Calculated properties

1. gaseous Zn(tBu)⁺, singlet, cation of: (tert-butyl)zinc: ωB97X-D3(BJ) Hirshfeld charge on the Zn atom 0.63 e, Hirshfeld charge on the tert-butyl ligand 0.37 e
2. gaseous ZnMe(OiPr)⁺, doublet, cation of: isopropoxo(methyl)zinc: ωB97X-D3(BJ) Hirshfeld charge on the Zn atom 0.66 e, Hirshfeld charge on the methyl ligand -0.06 e, Hirshfeld charge on the isopropoxo ligand 0.41 e, Hirshfeld spin population on the Zn atom 0.03, Hirshfeld spin population on the methyl ligand 0.00, Hirshfeld spin population on the isopropoxo ligand 0.98
3. gaseous Zn(GeH3)Cl, name: chloro(germyl)zinc: ωB97X-D3(BJ) Hirshfeld charge on the Zn atom 0.42 e, Hirshfeld charge on the germyl ligand -0.10 e, Hirshfeld charge on the Cl atom -0.32 e
4. gaseous ZnEt(NCO), name: ethyl(isocyanato)zinc: ωB97X-D3(BJ) Hirshfeld charge on the Zn atom 0.60 e, Hirshfeld charge on the ethyl ligand -0.18 e, Hirshfeld charge on the isocyanato ligand -0.42 e
5. gaseous ZnMeEt⁺, doublet, cation of: ethyl(methyl)zinc: ωB97X-D3(BJ) Hirshfeld charge on the Zn atom 0.65 e, Hirshfeld charge on the methyl ligand 0.02 e, Hirshfeld charge on the ethyl ligand 0.33 e, Hirshfeld spin population on the Zn atom 0.10, Hirshfeld spin population on the methyl ligand 0.21, Hirshfeld spin population on the ethyl ligand 0.69
6. gaseous ZnEt(tBu)⁺, doublet, cation of: (tert-butyl)(ethyl)zinc: ωB97X-D3(BJ) Hirshfeld charge on the Zn atom 0.59 e, Hirshfeld charge on the ethyl ligand 0.02 e, Hirshfeld charge on the tert-butyl ligand 0.39 e, Hirshfeld spin population on the Zn atom 0.10, Hirshfeld spin population on the ethyl ligand 0.18, Hirshfeld spin population on the tert-butyl ligand 0.73
7. gaseous ZnClI⁻, doublet, anion of: chloroiodozinc: ωB97X-D3(BJ) Hirshfeld charge on the Zn atom 0.02 e, Hirshfeld charge on the Cl atom -0.50 e, Hirshfeld charge on the I atom -0.52 e, Hirshfeld spin population on the Zn atom 0.76, Hirshfeld spin population on the Cl atom 0.10, Hirshfeld spin population on the I atom 0.15
8. gaseous Zn(OH)(dmap)⁻, doublet, anion of: (1-dimethylamino-2-propoxo)(hydroxo)zinc: ωB97X-D3(BJ) (remark: the ion is at best metastable) Hirshfeld charge on the Zn atom 0.04 e, Hirshfeld charge on the hydroxo ligand -0.45 e, Hirshfeld charge on the 1-dimethylamino-2-propoxo ligand -0.59 e, Hirshfeld spin population on the Zn atom 0.77, Hirshfeld spin population on the hydroxo ligand 0.09, Hirshfeld spin population on the 1-dimethylamino-2-propoxo ligand 0.14
9. gaseous ZnCl(OMe)⁻, doublet, anion of: chloro(methoxo)zinc: ωB97X-D3(BJ) Hirshfeld charge on the Zn atom 0.05 e, Hirshfeld charge on the Cl atom -0.51 e, Hirshfeld charge on the methoxo ligand -0.54 e, Hirshfeld spin population on the Zn atom 0.84, Hirshfeld spin population on the Cl atom 0.09, Hirshfeld spin population on the methoxo ligand 0.07
10. gaseous ZnEt(CF3), name: ethyl(trifluoromethyl)zinc: ωB97X-D3(BJ) Hirshfeld charge on the Zn atom 0.54 e, Hirshfeld charge on the ethyl ligand -0.20 e, Hirshfeld charge on the trifluoromethyl ligand -0.34 e
11. gaseous Zn(OH)2⁻, doublet, anion of: dihydroxozinc: ωB97X-D3(BJ) Hirshfeld charge on the Zn atom -0.04 e, least positive Hirshfeld charge on one hydroxo ligand -0.49 e, most positive Hirshfeld charge on one hydroxo ligand -0.47 e, Hirshfeld spin population on the Zn atom 0.82, lowest Hirshfeld spin population on one hydroxo ligand 0.07, highest Hirshfeld spin population on one hydroxo ligand 0.11
12. gaseous ZnEt2⁺, doublet, cation of: diethylzinc (DEZ): ωB97X-D3(BJ) Hirshfeld charge on the Zn atom 0.59 e, Hirshfeld charge on each ethyl ligand 0.21 e, Hirshfeld spin population on the Zn atom 0.03, Hirshfeld spin population on each ethyl ligand 0.49